[DD-PBE0 on HSE06 geometries] GaN, V_{Ga}–Mn_{Ga} complex, charge +1, spin 2, about C1 symmetry, nucleus: Mn with 4 N at 1.68 to 1.86 Å, part of the defect and with the most spin (remark: transition-metal guests' couplings missed their lab check; a state with opposed spins is lower; the ground state is unsure; the orbital term is left out, and may be large): ⁵⁵Mn isotropic hyperfine coupling constant = -41.1 MHz, uniaxial hyperfine parameter b of manganese-55 (defined by A∥ = a + 2b) = -18.0 MHz